r2SCAN predicts that the point defect Cᵢ in orthorhombic Pd₂Ta (Immm, #71) has an E_bind (single C interstitial) of -1.07 eV, a lattice volume expansion due to a single carbon interstitial of 7.6 Å³ and a change in total magnetic moment of the cell on adding one C atom of 0.00 Bohr magnetons.